First-principles data

Within DFT (r2SCAN), monoclinic Na₅VO₈S (space group Pc) is found to have a D_calc of 2.46 g/cc, a signed distance to the hull of all other phases (positive above) of 15 meV atom⁻¹ and an E_coh per atom of 4.54 eV per atom. Within hybrid DFT (HSE06), tetragonal potassium zinc antimonide (KZn₄Sb₃) (space group P4/mmm) is found to have a calculated VBM–CBM gap of 0.00 eV. Within DFT (r2SCAN), Y2PtGe6 (space group Cm) is found to have a D_calc of 7.33 g/cc, a signed distance to the hull of all other phases (positive above) of 84 meV atom⁻¹, an E_coh per atom of 4.71 eV per atom and a density of states at the Fermi energy of 0.22 per eV per atom. Within a test of r2SCAN+rVV10's magnetic order (no splitting calculated), orthorhombic manganese niobium sulfide (MnNb₂S₄) (space group Pnnm) is found to have an average altermagnetic spin splitting (HSE06) of 0.000 eV. monoclinic lanthanum aluminum molybdenum oxide (La₂AlMoO₆) (space group P2₁/c) was studied in DFT (r2SCAN), where its maximum on-site magnetic moment equals 1.38 μB and its magnetization equals 0.00 T. Within DFT (r2SCAN), spinel Sn₂GeN₄ is found to have a net magnetization of 0.00 μB per atom. Within DFT (r2SCAN), tetragonal barium iridium silicide (BaIr₂Si₂) (space group I4/mmm) is found to have a K_0 of 84 GPa. K2GdF5 (space group Cmcm) was studied in r2SCAN+rVV10, where its maximum on-site magnetic moment equals 6.83 μB, its magnetization equals 0.00 T and its energy of the lowest non-ferromagnetic order relative to the ferromagnetic state equals -1 meV per magnetic atom.